Simulation summary

We ran PBE0 on HfZr2TiO8 (P2) (P2 order with 25% unlike pairs) and found that its calculated energy gap is 5.31 eV. When Pt5NiGe2Si2 (Cm) is calculated with WC, the calculated energy gap is 0.00 eV. When Sr2ZrTiO6 (P4/mmm) is calculated with r²SCAN+rVV10, the calculated energy gap is 2.83 eV. We ran DFT-PBE on MgMnGe (P4/nmm) (-0.75% uniaxial strain along [001]) and found that its calculated energy gap is 0.00 eV. When ordered Zr0.25Ti0.75O2 (C2/m) is calculated with DFT (LDA), the calculated energy gap is 1.95 eV. When CrCuSeTe (P3m1) is calculated with DFT-HSE06, the calculated energy gap is 0.00 eV. We ran WC on Nb2CP MAX phase and found that its calculated energy gap is 0.00 eV. We ran GW (G₀W₀@PBE) on YSc2InN4 (P4mm) (-2.25% biaxial strain in the (001) plane, other dimensions held) and found that its calculated energy gap is 1.16 eV. When SrSn2As2 (R-3m) (+1.6% biaxial strain in the (0001) plane) is calculated with HSE06+D3(BJ) (remark: doubtful: the step to a band edge, which was taken from another method's bands, may not hold here), the calculated energy gap is 0.00 eV. When a nanosheet of Zn3GeSSe2Te is calculated with DFT-HSE06, the calculated energy gap is 2.08 eV. When GeSi5 (Pmma) (-2.4% uniaxial strain along [010]) is calculated with DFT-r2SCAN (remark: doubtful: the k-points may have missed a band edge, or a crossing of bands), the calculated energy gap is 0.52 eV. We ran rVV10+SOC on Au2InGaO4 (C2/m) (-3% uniaxial strain along [001]) and found that its calculated energy gap is 0.00 eV. When HfPtS4 (P2/m) (-0.75% biaxial strain in the (100) plane) is calculated with GW (G₀W₀@PBE), the calculated energy gap is 1.35 eV. We ran AM05 on CoNiCu (C2) (-4.5% biaxial strain in the (010) plane, other dimensions held) and found that its calculated energy gap is 0.00 eV. We ran DFT-PBEsol on quartz-type AlAsO4 (on the lattice of AlPO4) and found that its calculated energy gap is 3.87 eV. When L12 TiRh3 (on the lattice of HfRh3) is calculated with DFT-PBE, the calculated energy gap is 0.00 eV. Experimentally, unstrained TiRh3 (Pm-3m) has a band gap of 0 eV (a metal, no gap).